the ordered InP0.2As0.2Sb0.6(11-20) surface [R3m] (8.9 Å film) was studied in PBEsol+D3(BJ), where its ionization energy equals 4.7 eV.

Within WC, BaCaAl8 [Cmmm] is found to have a DOS near EF (about ±0.4 eV) of 0.303 states/eV per atom.

A neutral W vacancy in HfZrW4 [F-43m] (24-atom cell, from the pure elements) was studied in r2SCAN (remark: doubtful: it includes the strain energy of another functional's geometry), where its defect formation energy equals 4.6 eV.

Within PBEsol+D3(BJ), Ga_Sn (site 1 of 2) in SnGeSiN4 [Pm] (1 in 4) (remark: doubtful) is found to have a net magnetic moment of the simulation cell (spin only) of 0.169 μB and a largest local spin magnetic moment μ_spin of 0.058 μB.

Within r2SCAN, the L12 Fe3Pt(111) surface (4.3 Å film) is found to have a DOS near EF (about ±0.2 eV) of 0.872 states/eV per atom, a spin polarisation near the Fermi level of -70.25 % and a largest local spin magnetic moment μ_spin of 3.188 μB.

Within LDA, P_Si (next to 1 C) in Si4CGe3 [R3m] (1 in 16) is found to have a substitutional energy of 0.0 eV.

Within LDA, the Cr3GeN(100) surface [P-421m] (5.3 Å film) (remark: doubtful) is found to have a WF of 4.1 eV.

Within PBEsol, the (110) surface of NiSi2 [Fm-3m] (17.3 Å film) (remark: doubtful: it includes the strain energy of another functional's geometry) is found to have a surface energy γ of 1.4 J/m^2.

Within rSCAN, the (100) surface of ZrSiTe [P4/nmm] (5.5 Å film) is found to have a WF of 4.6 eV.

The (100) surface of C54 TiGe2 [Fddd] (3.8 Å film) was studied in PBE, where its mean NN distance equals 2.542 angstrom, its slab thickness between the outermost nuclei equals 2.445 angstrom and its shortest interatomic distance d_min equals 2.455 angstrom.

Within PBE, ordered Mg0.375Cd0.25Zn0.375S [Cmm2] (remark: doubtful: it includes the strain energy of another functional's geometry) is found to have a formation energy of -1.0 eV/atom.

Within PBE+D3(BJ), the zinc-blende aluminium phosphide(110) surface [F-43m] (9.7 Å film) (remark: doubtful: it includes the strain energy of another functional's geometry) is found to have a surface energy γ of 1.2 J/m^2.

Within LDA, V_Fe⁰ in LiFeP [P4/nmm] (24-atom cell) is found to have a DOS near EF (about ±0.4 eV) of 0.449 states/eV per atom.

Within LAK, the ordered CdSe0.5Te0.5(11-20) surface [P3m1] (11.3 Å film) (remark: doubtful: it includes the strain energy of another functional's geometry) is found to have a surface energy γ of 0.3 J/m^2.

Ti2Zn3Rh3 [Fmmm] was studied in LAK, where its DOS near EF (about ±0.4 eV) equals 0.481 states/eV per atom.

Within r2SCAN, the ordered Ga0.6Al0.4Sb(100) surface [Imm2] (8.7 Å film) is found to have a surface energy γ of 0.6 J/m^2.